Formula; Space group; Case; Functional; Result
CoNi₆AgAl₈; #65; -; PBEsol; energy of formation -0.58 eV per atom
PbInAsSe; #160; lattice parameters set to CdInAsSe values; r2SCAN; "mean distance to the nearest neighbour 2.603 Å; mean distance from the Pb site to its 4 nearest neighbours 2.774 Å"